Calculated properties

Formula	Space group	Functional	Result
SrAu₂Al	#62	r2SCAN	N(E_F) 0.28 per eV per atom
Sr₂PdAu₃Sn₄	#115	r2SCAN	N(E_F) with SOC 0.44 per eV per atom